amorphous In-Ga-Zn-O (In:Ga:Zn = 2:1:1), O atom (neighbours Ga at 1.86 Å (which has 5 O), Ga at 1.88 Å (5 O), Zn at 2.10 Å (4 O), In at 2.14 Å (6 O)), defect-free, melt-quenched sample 8, broadened by 1 eV, energy scale aligned to the experimental peak of ZnO by r2SCAN with half a core hole (remark: not checked against measurements; a learned potential made the glass) -> peak photoabsorption cross section in the single-peaked O K-edge spectrum 1.40 Mb
two-HF aqueous cleavage of the Si-O bond in the SiO_xN_y model cluster Si(NH2)2(OH)-OSiH3, 3 more waters included explicitly, 1 mol dm⁻³ etchant with its components already associated, proceeds associatively by r2SCAN-D4/SMD//B3LYP-D4 (remark: this method missed its lab check; probably overstates the barrier, as another protonated group would leave first) -> overall free-energy barrier ΔG‡ (25 °C, largest climb from the reactants or any earlier minimum, even an off-pathway one) 83.6 kJ/mol, log10(k_Eyring/s⁻¹) per bond at 25 °C with 1 mol/L pre-associated etchant -1.8
amorphous indium zinc oxide with an atomic In:Zn ratio of 5:1, In atom (bonded to 5 O; to 4 O without the defect; 2.94 Å from the defect) at interstitial H (charge -1; as a hydroxyl; nearest metals In at 2.7 Å, In at 2.7 Å, In at 2.9 Å, In at 3.3 Å and In at 3.3 Å) by LAK on r2SCAN geometries (remark: such values missed their lab check, which had only other elements; a learned potential made the glass; metals trap two of the electrons, and in HSE06 such forms are almost never as stable as charge +1; includes a lasting rearrangement of the glass) -> QCC C_Q for In-115 -232 MHz
Ta(ads) on Al3Ta(110) (Al termination, F precoverage 8.6 nm⁻²), slab cell with a surface area of 1.4 nm² by rev-vdW-DF2 (remark: the surface itself rearranges) -> shortest bond from adsorbate Ta to surface Ta 2.63 Å, nearest surface Al distance from adsorbate Ta 2.70 Å
α-cristobalite SiO2(101) surface with 4.9 single silanol groups/nm², reaction Zn-O-H* + ZnEt2 → Zn-O-ZnEt* + C2H6 (next cycle's ligand exchange; following O-H* + ZnMe2 → O-ZnMe* + CH4 and then O-ZnMe* + H2O → O-Zn(OH)* + CH4; the grafted Zn is bonded to one O and one OH of the surface), A_cell = 1.63 nm² by RPBE//r2SCAN+rVV10 (remark: r2SCAN+rVV10 missed its lab check on barriers; a barrierless path may exist; the reference surface relaxed to a lower form) -> activation energy Ea measured from the adsorbed state 0.81 eV, relative energy of the TS (separated reactants = 0) 1.38 eV, backward activation energy from the adsorbed product complex 1.77 eV, overall barrier for reaction and desorption, taken as the largest uphill energy difference from any earlier to any later state 1.38 eV
clean GaAs(110), surface Ga atom (bonded to 3 As, and to S of the adsorbate; 0.2 Å below the adsorbate-free surface's top heavy atom) beside the adsorbed product of the step H2S → SH* + H* (H2S dissociates at a bond to H), adsorbed at a surface density of 0.74 × 10¹⁴ per cm² by r2SCAN on r2SCAN+rVV10 geometries (remark: the product may have lower forms) -> net Bader charge of the gallium atom in the ground state 0.87 e, Bader atomic charge q(Ga) in the core-hole final state, hole charge counted 0.86 e
clean monoclinic HfO2(-111) surface, N atom (in C8H24N4Ta; bonded to 2 C and Ta; N-C 1.46 Å, N-Ta 1.99 Å) of the adsorbed product of the step Ta(NMe2)5 → Ta(NMe2)4* + NMe2*, adsorbed at a surface density of 0.76 × 10¹⁴ per cm² by r2SCAN+rVV10 (remark: the product may have lower forms) -> vertical position with respect to the top non-H surface atom prior to adsorption 3.1 Å
gas-phase dissociation Y(vinyl)3 → Y(vinyl)2 + C2H3 by PBE0-D3(BJ)//ωB97X-D3(BJ) (remark: not checked against measurements) -> bond dissociation energy at 0 K 3.36 eV
amorphous In-Ga-Zn-O (In:Ga:Zn = 5:1:3), O atom (bonded to 4 In; 3.76 Å from the defect) at an O vacancy (charge +2; the missing O was bonded to 1 In and 3 Zn; nearest metals Zn at 2.2 Å, In at 2.2 Å, Zn at 2.3 Å, Zn at 2.3 Å and In at 2.8 Å) by r2SCAN (remark: not checked against measurements; a learned potential made the glass; without the cell's charged background, about 0.2 eV higher per unit of positive charge; with the core hole its sign may differ) -> initial-state chemical shift of the O 1s binding energy from its mean in the defect-free film 0.28 eV, initial-state chemical shift of the O 1s XPS binding energy from the same atom's defect-free value 0.14 eV
aqueous cleavage of the Si-O bond of SiF-O at a corner of the prism Si6O9, on the edge between its two triangles, whose other corners bear H (a cluster model of SiO2) by HF2⁻, 3 additional explicit H₂O, etchant at 1 mol L⁻¹, associative reaction path by ωB97M-V/SMD//B3LYP-D4 (remark: this method missed its lab check) -> ΔG(isolated reactants → Si–O cleavage TS4) at 25 °C 1.4 kJ/mol, relative Gibbs energy of the post-reaction complex (25 °C, separated reactants as zero) -26.6 kJ/mol
sphalerite (ZnS), Al_{Zn}-Na_{Zn} pair, charge 0, atom: Na with 4 S at 2.54 to 2.58 Å, part of the defect by r2SCAN -> net Bader charge on Na in the ground state 0.82 e
initially clean Mo(100) after adsorption of 1.3 H atoms per nm², reaction H(g) → H(surface), 0.79 nm² slab cell by r2SCAN+rVV10 (remark: this method missed its lab check; r2SCAN+rVV10's magnetism here may be an artefact) -> mean energy change of the reaction on going from zero to this coverage -3.17 eV
S-doped AlAs (F-43m, 6.8×10²⁰ cm⁻³, 3.12% of As sites substituted), non-SOC calculation, ordered array of neutral impurities, host at its undoped r2SCAN lattice constants by TASK on r2SCAN geometries (remark: not checked against measurements) -> shift of the lowest split CBM level upon doping -0.128 eV, spectral weight carried by the lowest level arising from the conduction-band-edge splitting 32 %, E(2nd-lowest split CBM level, doped) − E_CBM(undoped) -0.064 eV, Bloch spectral weight of the next-to-lowest level of the split CB edge 66 %
zinc-blende BP (space group F-43m), interstitial Ar by DD-RSH-CAM (remark: the carriers may be the host's own; a lower state may be missing; this method missed its lab check) -> max. stable charge state q 1 e, q_min (lowest stable charge state) 0.00 e
hydroxylated cubic bixbyite Y2O3(111) with 3.1 bridging OH groups per nm², reaction O-H* + TiCl4 → O-TiCl3* + HCl (first ligand exchange), in-plane supercell area 1.94 nm² by ωB97M-V//r2SCAN+rVV10 (remark: r2SCAN+rVV10 missed its lab check on barriers; a lower path may exist; other bonds change too) -> energetic span of the reaction path, desorption included (largest rise from any state to a later one) 1.11 eV
gas-phase dissociation GaMe2(iPr-amd)⁺ → GaMe2⁺ + iPr-amd, iPr-amd: N,N'-diisopropylacetamidinato by ωB97M-V//ωB97X-D3(BJ) (remark: not checked against measurements) -> energy change on dissociation at 0 K 2.93 eV
single Au adatom on θ-TaN(0001), with a full layer of NH in the places of the next N by r2SCAN+rVV10 (remark: this method missed its lab check on barriers; the program warned about an electronic state; the slab's magnetism may be an artefact; an idealized termination) -> lowest hopping diffusion barrier 0.015 eV
gas-phase conversion of SiH3N(CH3)2 to CH3N(CH3)SiH2PH2 via protonolysis by PH3 with release of H2 by transition-state theory with Eckart tunneling on PBE0-D3(BJ)//ωB97X-D3(BJ) (remark: the same calculation in ωB97M-V missed its lab check on rates) -> log10 k at 100 °C (high-pressure limit, k in cm³ molecule⁻¹ s⁻¹) -40.4, log10 k at 200 °C (high-pressure limit, k in cm³ molecule⁻¹ s⁻¹) -34.9, log10 k at 300 °C (high-pressure limit, k in cm³ molecule⁻¹ s⁻¹) -31.4, log10 k at 400 °C (high-pressure limit, k in cm³ molecule⁻¹ s⁻¹) -28.8
Cd1 Mg3 Te4 (space group P-43m), point defect Pd_{i}, chemically ordered alloy by HSE06 -> d_min(Pd–Te), q = +1 2.67 Å
β-Si3N4(0001) with 6.0 NH2 and 6.0 NH per nm², reaction N-H* + B(NMe2)3 → N-B(NMe2)2* + HNMe2 (first ligand exchange), 1.50 nm² cell by transition-state theory on HSE06-D3(BJ)//r2SCAN+rVV10 with a ωB97M-V cluster correction (remark: r2SCAN+rVV10 missed its lab check on barriers) -> log_10 k(100 °C) for barrier crossing by the adsorbed reactant (k in s⁻¹) -15.8, log_10 k(200 °C) for barrier crossing by the adsorbed reactant (k in s⁻¹) -9.9, log_10 k(300 °C) for barrier crossing by the adsorbed reactant (k in s⁻¹) -6.1, log_10 k(400 °C) for barrier crossing by the adsorbed reactant (k in s⁻¹) -3.4
(0001)-oriented wurtzite Zn0.67Mg0.33O between short-circuited carbon-terminated TiC(111) electrodes, 8 cation layers thick, ordered alloy with zigzag minority-cation chains, rock-salt TiC strained to match the film, single domain by r2SCAN+rVV10 (remark: not checked against measurements; the electrode is strained by up to 6.1%; an electrode reconstructed; an interface reacted) -> out-of-plane electric field E_film (negative if opposed to the polarization P) -6.5 MV/cm
amorphous In-Ga-Zn-O (In:Ga:Zn = 1:3:2), Ga atom (bonded to 4 O at 1.80 to 1.90 Å), sample 6, generated by quenching, no defect introduced by r2SCAN with semicore states (remark: such values missed their lab check; a learned potential made the glass; the sign means little, as η is near 1) -> ⁷¹Ga quadrupolar coupling constant C_Q -17.1 MHz
Al2 Sc1 (space group Fd-3m), freestanding 1.96 nm thick membrane with (111) surface orientation, made, 17 atomic layers thick, terminated on each side by Al 1.64 Å above the next Sc plane before relaxation, current in the [1-21] direction at 300 K by RPBE on rescaled r2SCAN geometries (remark: not checked against measurements) -> width-normalized ballistic conductance 10.4 G₀/nm, ballistic conductance per unit area 0.406 ×10¹⁵ S/m², ballistic conductance per unit area relative to bulk 0.759, relative conductivity σ/σ_bulk (constant-τ approximation, same τ for both) 0.650
hydroxylated α-Al2O3(0001), with 15.3 bridging OH per nm², C atom (bonded to H and 3 C; one of 3 alike) of intact adsorbed Al(iBu)3, coverage 0.73 per nm² by r2SCAN+rVV10 -> internuclear distance of the carbon-hydrogen bond 1.10 Å, shortest C-C bond distance 1.53 Å, C-C bond length (max) 1.54 Å, vertical position with respect to the top non-H surface atom prior to adsorption 2.9 Å